Si(100)(2×1) with 0.5 ML OH and 0.5 ML H paired on each dimer, with OH confined to one side of the row, surface Si atom (bonded to H and 2 Si, and to Cl of the adsorbate; 1.5 Å below the adsorbate-free surface's top heavy atom) beside reacted Cl2 (split into 2 × Cl (on Si)), coverage = 0.85/nm2; r2SCAN on r2SCAN+rVV10 geometries (remark: other products may be lower); Bader charge of Si (ground state) 1.20 e; Bader charge of Si (with the core hole, counting its charge) 0.20 e